crystal, symmetry, case, theory, remark, result, experiment
tetragonal Mo4W5Ta, "P4/mmm, No. 123", +1.5% biaxial strain in the (001) plane, PBEsol+DMFT, -, maximum dynamically screened moment of a d shell in the paramagnetic state 0.000 μB; largest unscreened (instantaneous) d-shell local moment 1.722 μB; effective mass enhancement 1.033, -
PtPd, Pmmn, -, r2SCAN meta-GGA, -, transverse wave speed c_T in a polycrystalline solid 1.786 km s⁻¹; Debye temperature (elastic) 243.3 K, -
LaHfNO2, Imma, at 2.5 GPa, PET-OMat-S+D3(BJ) (machine-learned potential), -, atomic volume 14 A^3/atom, -
monoclinic Cr3Te2Se2, "C2/m, No. 12", no spin, HSE06 hybrid DFT, -, calculated band-gap energy 0.0 eV, -
rhombohedral Al4CuRu2, "R-3m, No. 166", -, SevenNet-0 (machine-learned potential), -, Hill-averaged shear modulus G_H 41.32 GPa; E_Hill 113.6 GPa; elastic stiffness c11 231.4 GPa; elastic stiffness c12 139.6 GPa; elastic stiffness c13 105.7 GPa; elastic stiffness c33 208.2 GPa, -
H4FeNBr3, P63, -, r2SCAN meta-GGA, -, maximum local spin moment 3.567 μB, -
triclinic C4H8N10O8, "P-1, No. 2", +1.5% biaxial strain in the (001) plane, r²SCAN+D3(BJ), doubtful, reciprocal of the direction-averaged inverse hole effective mass 6.375 m0, -
orthorhombic Pt5Si3, "Pbam, No. 55", -, r2SCAN meta-GGA, -, K_0 187 GPa, -
LiNbO3-type MgTiO3, R3c, +1.5% uniaxial strain along [1-100], DFT-LDA, -, calculated min. direct gap 3.563 eV, unstrained MgTiO3 (R-3): band gap = 3.7 eV (298 K)
cubic AlIrTiCa, "F-43m, No. 216", -, DFT-LDA, -, calculated band-gap energy 0.7 eV, -
tetragonal Ga8P7Sb, "I-42m, No. 121", -, GFN1-xTB (tight binding), -, atomic volume 23 A^3/atom, -
tetragonal NiUAs2, "P4/nmm, No. 129", -, DFT (PBEsol), not the ground state, atomic volume 17 A^3/atom, -